Computed values

| compound | symmetry | system | functional | remark | result |
|---|---|---|---|---|---|
| TaNb3S8 | Cmmm | (100) surface, 12.7 Å film | WC | doubtful: it includes the strain energy of another functional's geometry | γ_surf 0.50 J m⁻² |
| ordered GaSb₀.₇₅P₀.₂₅ | P-43m | - | DFT-PBEsol | - | E_f -0.14 eV/atom |
| AgGaSeTe(11-20) | P3m1 | slab thickness = 7.7 Å | PET-OMAD-S (machine-learned potential) | doubtful: the cells may differ in a second way, such as a distortion that only some of them made, so their differences needn't come from the stated change | γ_surf -0.20 J m⁻² |
| Ga3PSb2 | Imm2 | (010) surface, 12.7 Å film | PET-OMat-S (machine-learned potential) | - | γ_surf 0.44 J m⁻² |
| Ta₂PdSe₆ | C2/m | - | r2SCAN+rVV10 | - | density of states N(E) averaged over approximately EF ± 0.4 eV 0.158 states/eV per atom |
| W₂Mo₂Ge₃Si₅ | Amm2 | Sn dopant on a W site (next to 3 Ge and 7 Si), 16.7% Sn doping | DFT-r2SCAN | - | cell parameter a 9.285 Å; b-axis lattice constant 4.659 Å; c-axis length 7.999 Å; doped-site bond distance d_avg, averaged over the 10 nearest neighbours 2.776 Å; per-atom volume change ΔV/V0 2.770 % |
| Ti₈C₃N | C222 | - | DFT-PBEsol | - | mean C–neighbor distance (6 nearest neighbors) 2.092 Å |
| CuInSeS(010) | Cc | slab thickness = 11.9 Å | DFT-r2SCAN | - | γ_surf 0.45 J m⁻² |
| MgCd₂Te₃(010) | Imm2 | slab thickness = 6.9 Å | DFT-PBEsol | - | ⟨dNN⟩ 2.765 Å; extent of the slab's atomic coordinates along the surface normal 4.919 Å; minimum atomic pair distance r_min 2.753 Å |
| Al5Ga7C3 | P1 | - | PBE+D3 | - | density of states N(E) averaged over approximately EF ± 0.4 eV 0.261 states/eV per atom |
| ZrSn₂Se₆ | - | freestanding sheet | rSCAN | - | electron effective mass m* 0.52 m_0 |
| ordered Sc₀.₈Al₀.₂N(010) | Immm | slab thickness = 8.9 Å | DFT-r2SCAN | - | γ_surf 1.25 J m⁻² |